Formula	Space group	System	Theory	Remark	Result
zincblende aluminum arsenide	F-43m	La_Al-V_Al associate, in the lowest form on its migration path	HSE06 hybrid DFT	not checked against measurements	min eig(P_ij), elastic dipole tensor, q = -3, E_F − E_VBM = 0 (positive for expansion) -4.2 eV; intermediate principal value of the elastic dipole tensor (positive = expansive) for charge state -3, Fermi level at the VBM 8.4 eV; P_1 in the -3 charge state for E_F = E_v (elastic dipole principal values ordered P_1 ≥ P_2 ≥ P_3, positive for dilatation of the crystal) 9.8 eV
c-silicon	-	Au_Si-Li_i associate, net spin 2 μB at charge 0 and 1 μB at charge -1	DD-r2SCAN	the spin is unsure; such values missed their lab check	E_rel (q = 0, from the q = -1 geometry) 0.10 eV; S (q = 0, from the q = -1 geometry) 6.0; 1D effective phonon energy ħΩ, charge 0, 0/-1 CCD 17 meV; E_rel (q = -1, from the q = 0 geometry) 0.10 eV; S (q = -1, from the q = 0 geometry) 5.7; 1D effective phonon energy ħΩ, charge -1, 0/-1 CCD 18 meV
a-Ta2O5 (4.7 OH/nm²)	-	C atom (in C4H10Al; bonded to 3 H and C; C-C 1.54 Å) of the adsorbed product of the step O-H* + AlEt3 → O-AlEt2* + C2H6, coverage 0.79 per nm²	r2SCAN+rVV10	one small patch, and a learned potential made the glass; the surface is metastable, as it has a lower form; the product may have lower forms	minimum C–H bond length 1.09 Å; max. C-H bond distance 1.10 Å; Δz above the uppermost heavy atom of the adsorbate-free surface -0.1 Å
β-silicon nitride	-	point defect Ag_Si, charge +1, spin 2, about Cs symmetry, nucleus: N with 2 Si at 1.76 Å and 1 Ag at 2.03 Å, with the most spin	DD-PBE0 on HSE06 geometries	the ground state is unsure	¹⁴N isotropic hyperfine coupling constant 14.7 MHz; ¹⁴N anisotropic hyperfine constant b (A∥ = a + 2b) 7.16 MHz; ¹⁴N quadrupole coupling constant e²qQ/h 3.02 MHz; atomic spin population (Voronoi partitioning) 0.930 electrons
polar orthorhombic (Pca21) Hf0.5Zr0.5O2 with Tb on 12.5% of the cation sites and compensating vacancies on 3.12% of the O sites	-	stress-free, one quasi-random Hf14Zr14Tb4O62 cell, uniform polarization reversal with oxygen crossing the cation planes, through Pbcm	DFT (PBEsol)	the same calculation in r2SCAN+rVV10 missed its lab check; real films switch at far lower fields	forward-switching intrinsic E_c, from the steepest gradient of the energy–polarization path 21.6 MV/cm; intrinsic coercive field for backward switching, from the steepest slope of the energy path 28.3 MV/cm
clean Ge(100)-p(2×2) surface with asymmetric dimers	-	Al atom (in AlCl2; bonded to 2 Cl, and to 2 Ge of the surface) of the adsorbed product of the step AlCl3 → AlCl2* + Cl*, coverage 0.78 per nm²	r2SCAN on r2SCAN+rVV10 geometries	the product may have lower forms	Bader effective charge of aluminum in the ground state 2.15 e; final-state Bader charge of Al, including the core-hole charge 1.50 e; core-hole-induced increase in the adsorbate's Bader electron count (overestimates CT) 1.27
amorphous indium-zinc oxide (2:1 In:Zn)	-	O atom (bonded to 4 In at 2.07 to 2.24 Å), defect-free, quenched sample 4	LAK on r2SCAN geometries	such values missed their lab check; a learned potential made the glass	¹⁷O quadrupole coupling C_Q (eQV_zz/h) 1.89 MHz
gaseous ZnMe(NEt2)	-	name: (diethylamido)(methyl)zinc	binary-encounter-Bethe (BEB) theory on G0W0 levels//ωB97X-D3(BJ)	not checked against measurements	⟨σ_ion v⟩ for Maxwellian electrons at kT_e = 2 eV 7.1e-16 m³/s; ⟨σ_ion v⟩ for Maxwellian electrons at kT_e = 3 eV 4.7e-15 m³/s; ⟨σ_ion v⟩ for Maxwellian electrons at kT_e = 5 eV 2.8e-14 m³/s; ⟨σ_ion v⟩ for Maxwellian electrons at kT_e = 10 eV 1.4e-13 m³/s
clean AlN(10-10)	-	C atom (in CH3; bonded to 3 H, and to Al of the surface) of reacted AlMe2(OiPr) (split into C4H10AlO (on Al and N) and CH3 (on Al)), coverage 0.59 per nm²	r2SCAN on r2SCAN+rVV10 geometries	other products may be lower	Bader effective charge of carbon in the ground state -0.68 e; final-state Bader charge of C, including the core-hole charge -1.37 e; core-hole-induced increase in the adsorbate's Bader electron count (overestimates CT) 0.18
Ru(0001), with a quarter layer of O in hcp hollows (2×2)	-	band of the rock of CH3 bonded to Ru (the lower in wavenumber of 2 such; one mode per cell) at the reacting site after the step InMe3 → InMe2* + Me*, 1.0 nm² cell	DFT (PBEsol)	such values missed their lab check in r2SCAN+rVV10; another conformer than in r2SCAN+rVV10; the product may have lower forms	harmonic vibrational frequency 577 cm-1
amorphous In-Ga-Zn-O (In:Ga:Zn = 4:1:1)	-	Ga atom (bonded to 4 O; 3.26 Å from the defect) at an O vacancy (charge 0; the missing O was bonded to 2 In, 1 Ga and 1 Zn; nearest metals Zn at 1.7 Å, Ga at 1.7 Å, In at 2.4 Å, In at 2.4 Å and Ga at 3.3 Å)	LAK on r2SCAN geometries	such values missed their lab check; a learned potential made the glass	NQCC C_Q for Ga-71 16.2 MHz
adsorbate-free (1-102) surface of alpha-phase Al2O3	-	etch step CH2F2(g) → CH2F (on 1 Al and 1 O) + F (on 1 Al) (CH2F2 breaking its C-F bond), 1.22 nm² cell	r2SCAN+rVV10	charges from the smooth valence density	q_Bader(reacting Al) at the TS 2.52 e; q_Bader(reacting O) at the TS -1.54 e; q_Bader(reacting C) at the TS 0.77 e; q_Bader(reacting F) at the TS -0.77 e
splitting of surface-bound TaBr5 into adsorbed TaBr4 and one bromine adatom on the silicon-terminated (10-12) face of TaSi2 precovered with 7.9 chlorine atoms per square nanometer	-	1.53 nm² cell	rev-vdW-DF2	the surface itself rearranges; counts from the reactant's rearranged layer; the top may be too high, as its layer is in a higher form than the reactant's; may include a further rebuilding of the surface	Ta-Br bond length in the transition state (breaking bond) 3.55 Å; rigid-slab imaginary frequency at the first-order saddle point, given as a positive number 15 cm-1; transition-state net Bader charge of the adsorbate -0.20 e; ΔZPE‡ (forward) -0.01 eV
hydroxylated wurtzite ZnO(0001) with a bridging OH density of 5.6 × 10¹⁴ cm⁻²	-	surface Zn atom (bonded to 3 O, and to O of the adsorbate; 1.3 Å below the adsorbate-free surface's top heavy atom; one of 2 alike) beside the adsorbed product of the step OH* + tBuOH → OtBu* + H2O, coverage 0.92 per nm²	r2SCAN ΔSCF on r2SCAN+rVV10 geometries	the slab has an unscreened polarization field; the slab's own field lowers the top's lines by roughly 0.2 eV against the substrate's; the product may have lower forms	Zn 2p3/2 relative binding energy (substrate line set to zero) 0.24 eV; Zn 2p3/2 BE shift from the substrate line (initial-state part only) 0.17 eV
a-SiO2 (4.1 OH/nm²)	-	C atom (in CH4Si; bonded to 3 H and Si) of the adsorbed product of the step O-H* + O-SiH2Me* → (O)2SiHMe* + H2 (earlier: SiH3Me binds at O-H and loses H as H2), coverage 0.69 per nm²	r2SCAN on r2SCAN+rVV10 geometries	one small patch, and a learned potential made the glass; the surface is metastable, as it has a lower form; the product may have lower forms	Bader effective charge of carbon in the ground state -0.78 e; final-state Bader charge of C, including the core-hole charge -1.43 e; core-hole-induced increase in the adsorbate's Bader electron count (overestimates CT) 0.12
c-boron nitride	-	Si_B-V_N associate, charge -1, spin 1/2, about C1 symmetry, nucleus: N with 4 B at 1.55 to 1.58 Å, 1.55 Å from the atom with the most spin	DD-PBE0 on HSE06 geometries	the sign means little, as η is near 1	¹⁴N quadrupole coupling constant e²qQ/h -0.29 MHz